Simulation summary

amorphous InGaZnO4 (cooled at 270 K/ps), 96 O atoms, defect-free, quenched sample 5
functional: r2SCAN
remark: not checked against measurements; a learned potential made the glass
standard deviation of per-atom O 1s binding-energy shifts in the initial-state approximation: 0.39 eV
min. O 1s ΔE_B (initial state, vs. mean): -0.78 eV
highest initial-state O 1s core-level shift (CLS) with respect to the atoms' mean binding energy: 0.98 eV